| Crystal | System | Theory | Remark | Excess stress per face along the cell's 7.13 Å edge (positive if tensile) [N/m] | Excess stress per face perpendicular to the cell's 7.13 Å edge (positive if tensile) [N/m] | Magnitude of the shear excess stress per face along the cell's 7.13 Å edge [N/m] |
|---|---|---|---|---|---|---|
| rhombohedral HfO2 (111) slab model (space group R3, No. 146, 5 cation layers, no substrate) | indexed on a 5.1 × 5.1 × 5.1 Å cell, with 1 HF taken up on each face per 44 Å² cell, faces named by its polarization as cut | r2SCAN+rVV10 | not checked against measurements; the film left that phase as it relaxed, and what it became depends on the search | 1.96 | 2.06 | 1.07 |